Simulation summary

PtGeSi (space group P4/nmm); DFT-PBEsol (remark: without LO-TO splitting); highest optical phonon frequency at Γ 344 cm⁻¹
beta-HNSr; DFT-r2SCAN (remark: without LO-TO splitting); highest optical phonon frequency at Γ 3325 cm⁻¹